First-principles data

DFT-r2SCAN gives a Zn atom (bonded to 4 O; 2.83 Å from the defect) at interstitial H (charge -1; as H on metal; nearest metals In at 1.8 Å, In at 1.9 Å, Zn at 2.8 Å, Zn at 3.0 Å and Zn at 3.3 Å) in InGaZnO₄ (amorphous, low density, 5.24 g/cm³) (remark: not checked against measurements; a learned potential made the glass; usually not the lowest form at this charge; includes a lasting rearrangement of the glass; without the cell's charged background, about 0.2 eV higher per unit of positive charge; with the core hole its sign may differ) a Zn 1s binding energy shift without final-state effects, relative to the Zn average in the defect-free film of -0.17 eV and an initial-state Zn 1s core-level binding energy shift relative to the same atom in the defect-free structure of -0.17 eV.